DFT results

Compound & Space group & System & Theory & Remark & Work function [eV] \\
\hline
NbCo2Ni & R-3m & (0001) surface, 6.2 Å film & PBEsol+SOC & - & 4.93 \\
VRh$_3$ & P6$_3$/mmc, hexagonal & (0001) facet, 10.7 Å film & HSE06 & - & 5.04 \\
WCo$_2$Ni & I$\bar{4}$m2, tetragonal & (1 0 0) facet, 7.1 Å film & PBEsol & - & 4.85 \\
Nb2WMo8 & C2/m & (001) surface, 20.4 Å film & r2SCAN+rVV10 & - & 3.79 \\
CoPt$_2$Cu & P4/mmm, tetragonal & (1 1 0) facet, 3.8 Å film & r²SCAN & - & 5.17 \\
TaNiAl$_2$ & P4/mmm, tetragonal & (1 1 0) facet, 4.0 Å film & r²SCAN & doubtful & 4.38 \\
MoNi$_4$ & I4/m, tetragonal & (1 0 1) facet, 11.9 Å film & BEEF-vdW & - & 4.94 \\
Co2PtNi2 & - & (001) film, about 8 Å thick ({110} on the underlying tetragonal axes), with Pd for the outermost Co & LDA & - & 4.84 \\
HfZrZn$_4$ & Immm, orthorhombic & (1 0 0) facet, 8.5 Å film & HSE06 & - & 4.48 \\
Mg$_3$Ga & - & (111) thin film, about 12 Å thick, with Y for the outermost Ga & HSE06 & - & 2.86 \\
Zr$_2$Al$_3$ & P4/m, tetragonal & (1 1 0) facet, 18.7 Å film & PBEsol & - & 3.70 \\
Y$_5$PtSe$_4$ & I4/mmm, tetragonal & (1 0 0) facet, 6.0 Å film & r2SCAN+D3(BJ) & - & 2.99 \\
Ba$_2$Au$_5$Ga & - & (100) thin film, about 10 Å thick (on the ordered crystal's own axes), with Ag for the outermost Au & r²SCAN & - & 3.59 \\
mitrofanovite Pt$_3$Te$_4$ & - & (11$\bar{2}$0) facet, 4.0 Å film & MS-B86bl & - & 4.61 \\
Sr$_2$Pd$_3$ & Cmce, orthorhombic & (1 1 0) facet, 9.7 Å film & HSE06 & - & 3.03 \\
TiCuGeSi & P4/nmm, tetragonal & (1 0 1) facet, 10.0 Å film & r²SCAN & - & 5.07 \\
Co$_3$Si & Cmcm, orthorhombic & (0 0 1) facet, 3.6 Å film & r²SCAN & - & 4.64 \\
Nb$_2$Se & P4/nmm, tetragonal & ultrathin sheet, 3 layers & r2SCAN+D3(BJ) & - & 4.01 \\
SrAu$_3$Sn$_3$ & Pmmn, orthorhombic & (0 0 1) facet, 9.5 Å film & r2SCAN+SOC & - & 4.41 \\
NiAu$_2$In & I4/mmm, tetragonal & (1 0 0) facet, 4.0 Å film & PBEsol & - & 4.48 \\
BaInP & - & (100) film, about 8 Å thick (on the ordered crystal's own axes), with Sr for the outermost Ba & r²SCAN & - & 3.53 \\
Ti$_4$InGa & C2/m, monoclinic & (1 0 0) facet, 13.5 Å film & LDA & - & 3.36 \\
LaAu$_3$Al$_3$ & - & (100) thin film, about 9 Å thick (on the ordered crystal's own axes) & r²SCAN & - & 4.08 \\
Ca$_2$MgNi$_2$ & Immm, orthorhombic & (1 0 0) facet, 6.2 Å film & HSE06 & - & 3.25 \\
NbFeNi$_2$ & I4/mmm, tetragonal & (1 0 0) facet, 9.0 Å film & PBEsol & - & 4.41 \\
HfTiCu & P4/nmm, tetragonal & (1 0 0) facet, 7.6 Å film & PBEsol & - & 3.60 \\
Co$_4$CuSe$_8$ & F$\bar{4}$3m, cubic & (0 0 1) facet, 14.6 Å film & vdW-DF3-opt2 & - & 5.46 \\
Hf3S4Te2 & C2/m & sheet, 2 layers & rVV10 & - & 5.05 \\
Hf$_3$Cu$_4$Si$_2$ & P$\bar{6}$2m, hexagonal & (10$\bar{1}$0) facet, 5.4 Å film & r²SCAN & - & 3.55 \\
Au$_4$In$_2$Sb & R$\bar{3}$m, rhombohedral & (11$\bar{2}$0) facet, 7.2 Å film & HSE12 & - & 4.37 \\
V11Ru & Immm & (001) surface, 12.5 Å film & r²SCAN & - & 4.86 \\
Co$_2$Ni$_3$Al$_2$ & C2/m, monoclinic & (1 0 0) facet, 11.2 Å film & PBEsol & - & 4.34 \\